Compound, System, Functional, Remark, "Ea(molecular desorption, 250 °C) in the Arrhenius rate law [eV]", log10 of the molecular desorption rate constant in s⁻¹ at 150 °C, log10 of the molecular desorption rate constant in s⁻¹ at 250 °C, log10 of the molecular desorption rate constant in s⁻¹ at 350 °C
amorphous Si3N4 with 4.3 NH2 and 4.3 NH per nm², "bis(ethylcyclopentadienyl)ruthenium adsorbed on a full inhibitor layer of CF3COOH (bound by CF3COOH + NH2* → C2O2F3* + NH3; 3.4 per nm²), less one molecule per cell,, 1.16 nm² cell", transition-state theory on HSE06-D3(BJ)//r²SCAN+rVV10, not checked against measurements; one patch of a glass that a learned potential made; the slab has a lower form; with estimated vibrations, 0.70, 9.9, 11.5, 12.6
bare Mo(110), "bis(cyclopentadienyl)dihydridomolybdenum adsorbed on a full inhibitor layer of (dimethylamino)trimethylsilane (bound by SiMe3(NMe2) → SiC5H14N* + ½ H2; 2.0 per nm²), 1.54 nm² cell", transition-state theory on optB88-vdW//r²SCAN+rVV10, not checked against measurements; it binds more strongly between the inhibitors; rates may be too high at low temperature; with estimated vibrations, 0.66, 9.2, 10.7, 11.7